Compound, Case, Theory, Remark, Result
a-GaZnO (Ga:Zn = 1:2), "O atom (bonded to 1 Ga and 3 Zn; 1.85 Å from the defect) at interstitial H (charge +1; as a hydroxyl; nearest metals Ga at 2.4 Å, Zn at 2.5 Å, Zn at 2.5 Å, Zn at 2.7 Å and Zn at 2.7 Å)", r2SCAN, "such values missed their lab check; a learned potential made the glass; includes a lasting rearrangement of the glass; the sign means little, as η is near 1", ¹⁷O quadrupole coupling C_Q (eQV_zz/h) -3.01 MHz; η_Q 0.99
amorphous Ga-Zn oxide (Ga:Zn = 2:1), "O atom (bonded to 1 Ga and 2 Zn; 1.61 Å from the defect) at interstitial H (charge +1; as a hydroxyl; nearest metals Ga at 2.4 Å, Ga at 2.6 Å, Zn at 2.6 Å, Ga at 2.6 Å and Zn at 3.2 Å)", HSE06 on r2SCAN geometries, such values missed their lab check; a learned potential made the glass, ¹⁷O quadrupole coupling C_Q (eQV_zz/h) -3.57 MHz
a-InGaO (In:Ga = 1:2), "O atom (bonded to 2 In and 1 Ga; 3.02 Å from the defect) at an O vacancy holding one H (charge +1; as H on metal; the missing O was bonded to 3 Ga; nearest metals Ga at 1.9 Å, Ga at 1.9 Å, Ga at 2.6 Å, In at 3.2 Å and Ga at 3.3 Å)", HSE06 on r2SCAN geometries, such values missed their lab check; a learned potential made the glass, ¹⁷O quadrupole coupling C_Q (eQV_zz/h) 5.74 MHz
amorphous Ga-Zn oxide (Ga:Zn = 5:1), "O atom (bonded to 3 Ga; 2.84 Å from the defect) at an O vacancy holding two H (charge 0; as two H on metals; the missing O was bonded to 2 Ga and 1 Zn; nearest metals Ga at 1.7 Å, Ga at 1.9 Å, Zn at 2.0 Å, Ga at 3.0 Å and Ga at 3.2 Å)", r2SCAN, such values missed their lab check; a learned potential made the glass, ¹⁷O quadrupole coupling C_Q (eQV_zz/h) 6.07 MHz; η_Q 0.57
non-crystalline In–Ga–Zn oxide with [In]:[Ga]:[Zn] = 4:2:3, "O atom (bonded to 3 In and 1 Zn; 3.45 Å from the defect) at an O vacancy (charge 0; the missing O was bonded to 2 In and 1 Zn; nearest metals In at 1.8 Å, Zn at 2.0 Å, In at 2.1 Å, In at 3.5 Å and Ga at 3.5 Å)", LAK on r2SCAN geometries, such values missed their lab check; a learned potential made the glass, ¹⁷O quadrupole coupling C_Q (eQV_zz/h) 1.60 MHz
non-crystalline In–Ga–Zn oxide with [In]:[Ga]:[Zn] = 1:1:4, "O atom (bonded to 2 In and 2 Zn; 2.98 Å from the defect) at an O vacancy holding two H (charge +2; as one H on metal and a hydroxyl; the missing O was bonded to 2 In and 2 Zn; nearest metals In at 1.9 Å, Zn at 2.1 Å, Zn at 2.2 Å, Ga at 3.1 Å and In at 3.2 Å)", LAK on r2SCAN geometries, such values missed their lab check; a learned potential made the glass, ¹⁷O quadrupole coupling C_Q (eQV_zz/h) -3.51 MHz
a-InGaO (In:Ga = 2:1), "O atom (bonded to 3 In; 3.76 Å from the defect) at interstitial H (charge +1; as a hydroxyl; nearest metals In at 2.5 Å, In at 2.5 Å, In at 2.8 Å, In at 3.0 Å and In at 3.1 Å)", r2SCAN, such values missed their lab check; a learned potential made the glass, ¹⁷O quadrupole coupling C_Q (eQV_zz/h) 5.68 MHz; η_Q 0.44
a-InGaO (In:Ga = 3:1), "O atom (bonded to 1 In and 2 Ga at 1.88 to 2.23 Å), non-defective cell, melt-quench realization 5", r2SCAN, such values missed their lab check; a learned potential made the glass, ¹⁷O quadrupole coupling C_Q (eQV_zz/h) 4.58 MHz; η_Q 0.69
amorphous In-Ga-Zn oxide (In:Ga:Zn = 5:1:6), "O atom (bonded to 2 In and 2 Zn; 2.94 Å from the defect) at an O vacancy with one H 2.5 Å away (charge -1; as H on metal; the missing O was bonded to 3 In; the metals nearest to the vacant site are In at 1.9 Å, In at 2.2 Å, In at 2.4 Å, In at 2.5 Å and Ga at 3.6 Å)", LAK on r2SCAN geometries, "such values missed their lab check; a learned potential made the glass; it may ionize in a larger cell; metals trap two of the electrons, and in HSE06 such forms are almost never as stable as charge +1; includes a lasting rearrangement of the glass", ¹⁷O quadrupole coupling C_Q (eQV_zz/h) -1.18 MHz
a-GaZnO (Ga:Zn = 1:1), "O atom (bonded to 3 Ga and 1 Zn; 3.11 Å from the defect) at an O vacancy (charge 0; the missing O was bonded to 2 Ga and 1 Zn; nearest metals Ga at 1.5 Å, Ga at 1.7 Å, Ga at 3.5 Å, Ga at 3.6 Å and Zn at 3.6 Å)", HSE06 on r2SCAN geometries, such values missed their lab check; a learned potential made the glass; includes a lasting rearrangement of the glass, ¹⁷O quadrupole coupling C_Q (eQV_zz/h) 4.11 MHz
amorphous In-Ga oxide (In:Ga = 1:1), "O atom (bonded to 2 In and 2 Ga; to 1 In and 2 Ga without the defect; 3.20 Å from the defect) at an O vacancy (charge +2; the missing O was bonded to 1 In and 2 Ga; nearest metals Ga at 1.9 Å, Ga at 2.1 Å, In at 2.4 Å, In at 3.4 Å and In at 3.6 Å)", r2SCAN, "such values missed their lab check; a learned potential made the glass; the sign means little, as η is near 1", ¹⁷O quadrupole coupling C_Q (eQV_zz/h) -4.23 MHz; η_Q 0.94
non-crystalline In–Ga–Zn oxide with [In]:[Ga]:[Zn] = 5:1:3, "O atom (bonded to 2 In, 1 Ga and 1 Zn; 2.69 Å from the defect) at an O vacancy with one H 3.8 Å away (charge -1; as H on metal; the missing O was bonded to 1 Ga and 2 Zn; the metals nearest to the vacant site are In at 1.6 Å, In at 1.8 Å, Zn at 1.9 Å, Zn at 3.5 Å and In at 3.6 Å)", LAK on r2SCAN geometries, "such values missed their lab check; a learned potential made the glass; it may ionize in a larger cell; metals trap two of the electrons, and in HSE06 such forms are almost never as stable as charge +1", ¹⁷O quadrupole coupling C_Q (eQV_zz/h) -3.06 MHz
non-crystalline In–Ga–Zn oxide with [In]:[Ga]:[Zn] = 1:2:1, "O atom (bonded to 1 In, 1 Ga and 1 Zn; 3.22 Å from the defect) at an O vacancy holding one H (charge -1; as H on metal; the missing O was bonded to 1 In and 2 Ga; nearest metals Ga at 1.9 Å, Ga at 1.9 Å, Zn at 3.0 Å, Ga at 3.1 Å and Ga at 3.2 Å)", r2SCAN, "such values missed their lab check; a learned potential made the glass; it may ionize in a larger cell; metals trap two of the electrons, and in HSE06 such forms are almost never as stable as charge +1; includes a lasting rearrangement of the glass", ¹⁷O quadrupole coupling C_Q (eQV_zz/h) 6.37 MHz; η_Q 0.33
a-InZnO (In:Zn = 2:1), "O atom (bonded to 3 In and 1 Zn; 3.22 Å from the defect) at an O vacancy holding one H (charge +1; as H on metal; the missing O was bonded to 4 In; nearest metals In at 1.9 Å, In at 2.1 Å, In at 2.4 Å, In at 2.6 Å and In at 3.3 Å)", LAK on r2SCAN geometries, such values missed their lab check; a learned potential made the glass, ¹⁷O quadrupole coupling C_Q (eQV_zz/h) 2.60 MHz
amorphous In-Zn oxide (In:Zn = 1:2), "O atom (bonded to 1 In and 3 Zn; 2.90 Å from the defect) at an O vacancy holding one H (charge -1; as H on metal; the missing O was bonded to 3 In and 2 Zn; nearest metals In at 1.8 Å, Zn at 2.1 Å, In at 2.3 Å, In at 2.8 Å and Zn at 2.9 Å)", r2SCAN, "such values missed their lab check; a learned potential made the glass; it may ionize in a larger cell; metals trap two of the electrons, and in HSE06 such forms are almost never as stable as charge +1", ¹⁷O quadrupole coupling C_Q (eQV_zz/h) -3.14 MHz; η_Q 0.75
amorphous In-Ga-Zn oxide (In:Ga:Zn = 4:1:1), "O atom (of a hydroxyl; neighbours Zn at 2.06 Å (which has 4 O), Zn at 2.15 Å (4 O), In at 2.25 Å (6 O); H at 0.973 Å; 0.97 Å from the defect) at interstitial H (charge +1; as a hydroxyl; nearest metals Zn at 2.4 Å, Zn at 2.5 Å, In at 2.6 Å, Ga at 2.6 Å and Ga at 2.8 Å)", LAK on r2SCAN geometries, such values missed their lab check; a learned potential made the glass, ¹⁷O quadrupole coupling C_Q (eQV_zz/h) -5.99 MHz; η_Q 0.11